Simulation summary

With PBEsol, we obtain for v_Zn (q = 0) in Heusler AuAgZn₂ (32 atoms/cell) a density of electronic states g(E) within roughly 0.4 eV on either side of the Fermi level of 0.258 states/eV per atom.

With PBE, we obtain for WSiGe (Cmmm, No. 65) a density of electronic states g(E) within roughly 0.4 eV on either side of the Fermi level of 0.190 states/eV per atom.

Calculations on A15 Nb₃Ga with PBE yield a density of electronic states g(E) within roughly 0.4 eV on either side of the Fermi level of 1.280 states/eV per atom.

Calculations on CdSnSbBi (R3m) with PBEsol yield a density of electronic states g(E) within roughly 0.4 eV on either side of the Fermi level of 0.209 states/eV per atom.

With BLYP, we obtain for Pd₃B (Pnma, No. 62) a density of electronic states g(E) within roughly 0.4 eV on either side of the Fermi level of 0.372 states/eV per atom.

With PBEsol, we obtain for ordered W₀.₇₅Mo₀.₂₅Si₂ (Cmmm, No. 65) a density of electronic states g(E) within roughly 0.4 eV on either side of the Fermi level of 0.126 states/eV per atom.

Calculations on La2Mg17 (R-3m) with PBEsol yield a density of electronic states g(E) within roughly 0.4 eV on either side of the Fermi level of 0.466 states/eV per atom.

Calculations on LiCu3 (Fmmm) (under -0.5% of biaxial strain in the (110) plane) with PBE yield a density of electronic states g(E) within roughly 0.4 eV on either side of the Fermi level of 0.322 states/eV per atom.

With optB88-vdW, we obtain for Ga substituting for Al in V2AlC MAX phase (P63/mmc) (1 in 8) a density of electronic states g(E) within roughly 0.4 eV on either side of the Fermi level of 0.567 states/eV per atom.

With PBEsol, we obtain for v_C (q = 0) in Zr₂CN (P4/mmm, No. 123) (32 atoms/cell) a density of electronic states g(E) within roughly 0.4 eV on either side of the Fermi level of 0.261 states/eV per atom.

With PBEsol, we obtain for Li_Sn (q = 0) in Li₄Mg₂PbSn (R3̄m, No. 166) (32 atoms/cell) a density of electronic states g(E) within roughly 0.4 eV on either side of the Fermi level of 0.269 states/eV per atom.

With revPBE+D3(BJ), we obtain for AgF (Pm3̄m, No. 221) (remark: doubtful) a density of electronic states g(E) within roughly 0.4 eV on either side of the Fermi level of 0.115 states/eV per atom.